{"compound": "hexagonal Ti3Pt2NiAl3 intermetallic", "space_group": "P-62m", "method": "DFT-HSE06", "Debye temperature derived from elastic moduli [K]": 417.8}
{"compound": "Sc2TiRu3Si3", "space_group": "Amm2", "method": "DFT-PBEsol", "Debye temperature derived from elastic moduli [K]": 531.1}
{"compound": "AcLaTl2Te4", "space_group": "P2/m", "method": "DFT-r2SCAN", "Debye temperature derived from elastic moduli [K]": 151.7}
{"compound": "orthorhombic YbAgIn2 intermetallic", "space_group": "Cmcm", "method": "PET-OMat-S (machine-learned potential)", "Debye temperature derived from elastic moduli [K]": 192.5}
{"compound": "cubic Ta3NbMo4 intermetallic", "space_group": "Im-3m", "method": "DFT-PBEsol", "remark": "doubtful", "Debye temperature derived from elastic moduli [K]": 355.9}
{"compound": "monoclinic Sc3AsS", "space_group": "P2_1/m", "method": "PET-MAD-S 1.6 (machine-learned potential)", "Debye temperature derived from elastic moduli [K]": 452.4}
{"compound": "tetragonal AgAuIn4 intermetallic", "space_group": "I422", "method": "PET-OMat-S (machine-learned potential)", "Debye temperature derived from elastic moduli [K]": 114.2}
{"compound": "rhombohedral rubidium potassium titanium chloride (RbK2TiCl6)", "space_group": "R-3", "method": "PET-OMat-S (machine-learned potential)", "Debye temperature derived from elastic moduli [K]": 175.1}